Calculations on ScAlN2 (space group P3m1) (at 15 GPa) with PBEsol yield a hole mass (harmonic mean over directions) of 0.398 m_e.
Calculations on TiZrSrBaO₆ (space group Pmm2) ((001) in-plane biaxial strain of +3%) with r2SCAN (remark: doubtful) yield a hole mass (harmonic mean over directions) of 1.570 m_e.